Simulation summary

[HSE06] Sr₄HgPb₂ (R3̄m) (remark: doubtful: it includes the strain energy of another functional's geometry): enthalpy of formation = -0.64 eV atom⁻¹
[PBEsol] La5FeAg2 (Pbam), (010) surface, 18.3 Å film: N(E) within ~0.2 eV of EF = 1.108 states/eV per atom
[HSE12s] MnPSe4 (C2/m), sheet, 1 layer: N(E) within ~0.2 eV of EF = 0.336 states/eV per atom, spin polarisation near the Fermi level = 13.08 %, maximum spin magnetic moment on a single atom = 3.899 Bohr magnetons
[PBEsol] Y₄Ga₂O (I4/mmm), (100) surface plane, 11.2 Å thick film: N(E) within ~0.2 eV of EF = 0.733 states/eV per atom
[LAK] InBN₂ (I4̄2d), (110) surface plane, 9.5 Å thick film: conduction band minimum below the vacuum level = 3.89 eV
[r2SCAN] BaZnP (C2/m), (010) surface plane, 12.5 Å thick film: average nearest-neighbor distance = 2.597 Å, slab thickness between the outermost nuclei = 10.86 Å, minimum interatomic distance = 2.233 Å
[LDA] GaAl2Se3 (C2/m) (remark: doubtful: the result may owe much to the strain of another method's geometry): calculated electronic band gap = 1.56 eV
[HSE06] BaCu2Te2 (Pnma), (010) surface, 6.6 Å film: average nearest-neighbor distance = 2.725 Å, slab thickness between the outermost nuclei = 4.872 Å, minimum interatomic distance = 2.544 Å